DFT results

Crystal; Symmetry; Method; Result
TaNb₅N₆; No. 174; DFT (PBEsol); "electronic density of states near the Fermi level (within about 0.4 eV) 0.166 states/eV per atom; G_H 180.7 GPa; Hill-averaged Young's modulus 454.0 GPa; frequency of the highest optical mode at Γ in the computed cell 686.1 1/cm; mixing enthalpy with respect to P-62m TaN and P-62m NbN -3.166 meV per atom; polycrystalline Poisson's ratio ν (Hill average) 0.256"
Cs2CdBr; Cmcm; DFT (PBEsol); "electronic density of states near the Fermi level (within about 0.4 eV) 0.412 states/eV per atom; G_H 3.84 GPa; Hill-averaged Young's modulus 9.93 GPa; frequency of the highest optical mode at Γ in the computed cell 124.6 1/cm; polycrystalline Poisson's ratio ν (Hill average) 0.292; v_L (polycrystal) 1.851 km/s"